| Compound | System | Theory | Remark | Result |
|---|---|---|---|---|
| reaction Si3H8* → SiH3SiH2* + SiH3* on Si-terminated C54-TiSi2(111) precovered with 3.9 (Cp) per nm² | cell cross-section 1.82 nm^2 | RPBE//rev-vdW-DF2 | the layer has a lower arrangement that the search missed; the saddle has no imaginary mode on a rigid slab; the layer rearranges into a higher form than its reference, and a lower one may exist; DFT didn't follow the whole path | energy of the transition state relative to the gas-phase reactant 3.89 eV |
| reaction NiCp(NO)* → Ni(Cp)* + NO* on Si-terminated NiSi2(111) precovered with 5.2 CH3 per nm² | cell cross-section 1.15 nm^2 | RPBE//rev-vdW-DF2 | - | energy of the transition state relative to the gas-phase reactant 1.26 eV |
| reaction Mo((CH3)3CN)2(N(CH3)2)2* → Mo((CH3)3CN)2(N(CH3)2)* + N(CH3)2* on Si-terminated tetragonal MoSi2(112) precovered with 4.8 Cl per nm² | cell cross-section 1.65 nm^2 | optB88-vdW//rev-vdW-DF2 | the same calculation in rev-vdW-DF2 missed its lab check on clean surfaces' barriers; the surface itself rearranges; the layer rearranges into a higher form than its reference, and a lower one may exist; any barrier to entering the layer is left out | energy of the transition state relative to the gas-phase reactant -0.73 eV |
| reaction Ru(CH2CHCH2)2(cod)* → Ru(CH2CHCH2)(cod)* + CH2CHCH2* on Ru(0001) precovered with 7.5 O per nm² | 1.59 nm² cell, cod: 1,5-cyclooctadiene | r2SCAN+rVV10//rev-vdW-DF2 | the same calculation in rev-vdW-DF2 missed its lab check on clean surfaces' barriers; any barrier to entering the layer is left out; the saddle is mainly another motion than the bond's breaking | energy of the transition state relative to the gas-phase reactant -0.49 eV |
| loss of one H atom from adsorbed CH3CH(CH3)OH to the Rh(111) surface, leaving CH3C(CH3)OH* and H*, at a CH2CHCH2 precoverage of 3.0 per nm² | cell cross-section 1.01 nm^2 | RPBE//rev-vdW-DF2 | - | energy of the transition state relative to the gas-phase reactant 2.15 eV |
| Cu(dmap)2(ads) → Cu(CH3N(CH3)CH2C(CH3)O)(dmap)(ads) + H(ads) on θ-CuAl2(001) with Al termination and 5.5 C2H5/nm² preadsorbed | 1.83 nm² cell, dmap: 1-dimethylamino-2-propoxide | rev-vdW-DF2 | this method missed its lab check on clean surfaces' barriers; the surface itself rearranges; the layer rearranges into a higher form than its reference, and a lower one may exist | energy of the transition state relative to the gas-phase reactant 1.17 eV |
| Ni(iPr-amd)2* → Ni(CH3CH(CH3)NC(CH3)NC(CH3)CH3)(iPr-amd)* + H* on Al/Ni-terminated NiAl(110) precovered with 1.8 CH3CH(CH2)CH3 per 100 Å² | 1.64 nm² cell, iPr-amd: N,N'-diisopropylacetamidinate | rev-vdW-DF2 | this method missed its lab check on clean surfaces' barriers; any barrier to entering the layer is left out | energy of the transition state relative to the gas-phase reactant -0.53 eV |
| reaction Mo(PhMe)2* → Mo(cyclo[C(CH2)CHCHCHCHCH])(PhMe)* + H* on Mo(110) precovered with 1.1 PhMe per nm² | cell cross-section 1.75 nm^2 | optB88-vdW//rev-vdW-DF2 | the same calculation in rev-vdW-DF2 missed its lab check on clean surfaces' barriers; the barrier may be far too high, as the path may not begin at the reactant's lowest pose; any barrier to entering the layer is left out | energy of the transition state relative to the gas-phase reactant -1.19 eV |
| the reaction HCHO* → HCO* + H* on Ir(111) precovered with 7.8 CO per nm² | 1.03 nm² cell | rev-vdW-DF2 | this method missed its lab check on clean surfaces' barriers; the layer rearranges into a higher form than its reference, and a lower one may exist; any barrier to entering the layer is left out; the saddle is mainly another motion than the bond's breaking | energy of the transition state relative to the gas-phase reactant -0.52 eV |
| decomposition of Al(CH3)2Cl* to Al(CH3)Cl* + CH3* on CH3-covered Al/Co-terminated CoAl(110) at 6.6 CH3/nm² | cell cross-section 0.91 nm^2 | RPBE//rev-vdW-DF2 | the barrier may be too high, as the path starts above the reactants' lowest state; the saddle has no imaginary mode on a rigid slab | energy of the transition state relative to the gas-phase reactant 2.24 eV; energy of the transition state less that on the clean surface, both relative to the gas 2.45 eV |
| the reaction HI* → H* + I* on Ru/Si-terminated CsCl-type RuSi(110) precovered with 5.1 I per nm² | 0.97 nm² cell | optB88-vdW//rev-vdW-DF2 | the same calculation in rev-vdW-DF2 missed its lab check on clean surfaces' barriers; any barrier to entering the layer is left out | energy of the transition state relative to the gas-phase reactant -0.27 eV |
| SiH3N(CH3)2* → SiH2N(CH3)2* + H* over Si-terminated CoSi2(111) in the presence of 1.3 iPr-amd per nm² | 1.49 nm² cell, iPr-amd: N,N'-diisopropylacetamidinate | rev-vdW-DF2 | this method missed its lab check on clean surfaces' barriers; any barrier to entering the layer is left out | energy of the transition state relative to the gas-phase reactant 0.21 eV |